Calculated properties

PET-OMat-S (machine-learned potential) gives CoPtGeSi (P21) a heat of formation of -0.32 eV atom⁻¹.
PBE+D3(BJ) gives W3VS7Se (P3m1) (biaxial ε∥ = -1%, (0001) plane) a net magnetic moment μ of 0.06 μ_B/atom.
rev-vdW-DF2 gives WMoSTe3 (P3m1) (uniaxial [11-20] strain of +1%) a mean lateral strain ε_lat of -0.205 %.
PBEsol gives Pb4Sb2O (I4/mmm) a volume of 28.1 Å3/atom.